{"formula": "amorphous InGaZnO4 cooled from the melt at 270 K/ps", "case": "Zn atom (bonded to 4 O; 2.99 Å from the defect) at an O vacancy holding one H (charge -1; as H on metal; the missing O was bonded to 2 In and 1 Ga; nearest metals Zn at 1.7 Å, In at 2.0 Å, In at 2.5 Å, Zn at 3.0 Å and Ga at 3.5 Å)", "xc": "r²SCAN", "remark": "not checked against measurements; a learned potential made the glass; it may ionize in a larger cell; metals trap two of the electrons, and in HSE06 such forms are almost never as stable as charge +1; without the cell's charged background, about 0.2 eV higher per unit of positive charge; with the core hole its sign may differ", "initial-state Zn 1s binding-energy shift (relative to its element's mean in the defect-free film) [eV]": 0.04, "initial-state Zn 1s binding-energy shift (relative to the same atom without the defect) [eV]": 0.31}